Computed values

At the r2SCAN level, Pb interstitial in a-InGaZnO₄ (q = +3, EF = Eg/2 above the VBM, average of the lowest-energy sites of all cells) (remark: not checked against measurements; a learned potential made the glass) shows an E_sol vs. bulk Pb of -0.88 eV and a formation energy with μ_Pb set to the energy of an isolated Pb atom of -3.69 eV. At the r²SCAN+rVV10 level, one HCl molecule in OSG (SiCOH) with one methyl group per three Si atoms (modeled as Si₃₀C₁₀O₅₅H₃₀) (most stable site in a single supercell, center 2.58 Å from the nearest unperturbed host atom, shortest guest–host distance d(H–O) = 1.78 Å) (remark: not checked against measurements; the glass is a bond-switching model) shows a solution energy (relative to the free gas, negative if bound) of -0.46 eV and a zero-point energy correction to the solution energy of 0.05 eV.